Computed values

crystal & space group & system & method & remark & defect formation energy [eV] \\
\hline
IrNi5 & P-62m & neutral Ir vacancy, 36-atom cell, Ir-rich & DFT (r2SCAN) & - & 1.69 \\
ZnMn2C & P63/mmc & neutral Mn(Zn), vs. pure elements, 32 atoms/cell & PET-OMat-S (machine-learned potential) & - & 0.72 \\
Ga2SbBi & P-4m2 & neutral V(Bi), vs. pure elements, 32 atoms/cell & PET-OMat-S+D3(BJ) (machine-learned potential) & - & 1.73 \\
CuMg7O8 & P4/mmm & neutral Mg(Cu), vs. pure elements, 64 atoms/cell & DFT (LDA) & doubtful: it includes the strain energy of another functional's geometry & -4.43 \\
Ni4PtMo & F-43m & neutral V(Pt), vs. pure elements, 24 atoms/cell & hybrid DFT (HSE06) & doubtful: it includes the strain energy of another functional's geometry & 3.22 \\
PtSrO3 & Cmcm & neutral H(i), vs. pure elements, 30 atoms/cell & DFT-PBEsol & - & 0.51 \\
KTcCl3 & Cc & neutral Cl interstitial, 40-atom cell, from the pure elements & hybrid DFT (HSE06) & doubtful: it includes the strain energy of another functional's geometry & 0.04 \\
YPt2B2C & I4/mmm & neutral C interstitial, 30-atom cell, from the pure elements & PET-MAD-S 1.6 (machine-learned potential) & - & 2.99 \\